Simulation summary

Si(100)-(2×1):Cl with one Cl per dimer atom, etch step (*O)(*Si)(*SiCl)SiCl + HCl(g) → (*O)(*SiCl)SiCl2 + *SiH (HCl breaking the Si-Si back bond; O inserted in one of its back bonds), supercell cross-section 1.18 nm²; transition-state theory on rev-vdW-DF2//r²SCAN+rVV10 (remark: r2SCAN+rVV10 missed its lab check on barriers; a lower path may exist); log10 reaction rate (s⁻¹ per free site, from gas, 1 Torr, 25 °C): -23.8; log10 reaction rate (s⁻¹ per free site, from gas, 1 Torr, 250 °C): -12.2; log10 reaction rate (s⁻¹ per free site, from gas, 1 Torr, 600 °C): -5.9; log base 10 of the per-second reaction rate constant of the adsorbed species at 25 °C: -17.6
crystalline SiO$_{2}$ in the α-cristobalite form, (101) face, with 4.9 F atoms/nm², ligand transfer F* + SiCl4 → Cl* + SiFCl3, which hands Cl to a top Si atom (originally bonded to 3 O and 1 F), 1.63 nm^2 surface supercell; transition-state theory on r²SCAN+rVV10 (remark: this method missed its lab check on barriers); log10 of the rate per empty site in s⁻¹ for gas-phase reactant at 1 Torr crossing the barrier at 150 °C: -20.6; log10 of the rate per empty site in s⁻¹ for gas-phase reactant at 1 Torr crossing the barrier at 250 °C: -16.5; log10 of the rate per empty site in s⁻¹ for gas-phase reactant at 1 Torr crossing the barrier at 350 °C: -13.6; log10 of the kinetic constant in s⁻¹ for the adsorbed molecule passing over the barrier at 150 °C: -13.4; log10 of the kinetic constant in s⁻¹ for the adsorbed molecule passing over the barrier at 250 °C: -8.7; log10 of the kinetic constant in s⁻¹ for the adsorbed molecule passing over the barrier at 350 °C: -5.4